Simulation summary

Ba3Ta2O8 (barium tantalum oxide) in R-3m, W_Ta, 1 in 4 by DFT-r2SCAN -> substitution energy 3.90 eV
ordered ReS0.5Se0.5Te in P-1, 2D sheet, 3 layers by rVV10 (remark: doubtful) -> mean electron mass 1.48 electron masses
Ti3Cr2Si3 in P63/mcm by DFT-HSE06 -> density of states within about 0.4 eV of the Fermi level 0.431 states/eV per atom
W2Mo5 in I4/mmm by rVV10 (remark: doubtful) -> density of states within about 0.2 eV of the Fermi level 0.529 states/eV per atom
Ca3Al3Si2NbO14 in P321 by DFT-HSE06 -> lattice constant a 8.020 Å, lattice constant c 4.912 Å
LaBiPbSnO6 in R3 by DFT-r2SCAN (remark: doubtful: the cell and its end members may not have kept one structure) -> energy of mixing from La2PbSnO6 and Bi2PbSnO6 in the R3 structure 0.373 meV/atom
Y-Fe-In compound YFeIn5 in Pmmm by DFT-HSE06 -> density of states within about 0.4 eV of the Fermi level 0.287 states/eV per atom, largest spin moment on one atom 2.826 μB
tetrataenite (NiFe), (110) slab, 5.2 Å film by DFT-PBEsol -> density of states within about 0.2 eV of the Fermi level 0.984 states/eV per atom, spin polarisation near the Fermi level -64.71 %, largest spin moment on one atom 2.874 μB